Calculated properties

Q: What does DFT-HSE06 give for a sheet of BiSbTe3 (remark: doubtful)?
A: The ionization potential is 5.42 eV.